compound  space group  case  method  result
fcc copper  -  (001)-oriented surface, 3.6 Å thick layer  revPBE  DOS within ~0.2 eV of EF 0.338 states/eV per atom
tetragonal AuVZn₂  P4/mmm  (110)-oriented surface, 7.7 Å thick layer  DFT (PBE)  work function Φ 4.4 eV